First-principles data

compound & space group & theory & result \\
\hline
NiPtInSb & P3m1 & DFT-r2SCAN & unscreened plasma frequency ω$_{p}$ from the r²SCAN functional 5.47 eV; r2SCAN resistivity of a square wire of width 8 nm at room temperature 15.3 uOhm cm; phonon-limited resistivity at 77 K from the Ziman formula (r2SCAN) 2.17 uOhm cm; phonon-limited (1/ρ)(dρ/dT) at room temperature from r2SCAN 0.351 % per K; r2SCAN Drude scattering time τ at room temperature 14.1 fs; ratio of the resistivity along the least conductive direction to that along the most conductive 8.16 \\
ZrTi$_{3}$As$_{2}$ & I4mm & DFT-r2SCAN & unscreened plasma frequency ω$_{p}$ from the r²SCAN functional 3.51 eV; r2SCAN resistivity of a square wire of width 8 nm at room temperature 33.8 uOhm cm; phonon-limited resistivity at 77 K from the Ziman formula (r2SCAN) 2.56 uOhm cm; phonon-limited (1/ρ)(dρ/dT) at room temperature from r2SCAN 0.388 % per K; r2SCAN Drude scattering time τ at room temperature 16.8 fs; ratio of the resistivity along the least conductive direction to that along the most conductive 3.50 \\
NbBeH & Cmcm & DFT-r2SCAN & unscreened plasma frequency ω$_{p}$ from the r²SCAN functional 3.19 eV; phonon-limited resistivity at 77 K from the Ziman formula (r2SCAN) 1.44 uOhm cm; phonon-limited TCR at room temperature 0.431 % per K; r2SCAN Drude scattering time τ at room temperature 32.4 fs; ratio of the largest to the smallest principal resistivity calculated with r2SCAN 1.92; ρ$_{ph}$(300 K) along the best-conducting direction (r2SCAN) 10.79 uOhm cm \\
LiCu$_{2}$P$_{2}$ & I4/mmm & DFT-r2SCAN & unscreened plasma frequency ω$_{p}$ from the r²SCAN functional 4.90 eV; r2SCAN resistivity of a square wire of width 8 nm at room temperature 26.6 uOhm cm; phonon-limited resistivity at 77 K from the Ziman formula (r2SCAN) 1.37 uOhm cm; phonon-limited (1/ρ)(dρ/dT) at room temperature from r2SCAN 0.38 % per K; r2SCAN Drude scattering time τ at room temperature 20.3 fs; ratio of the largest to the smallest principal resistivity calculated with r2SCAN 1.3 \\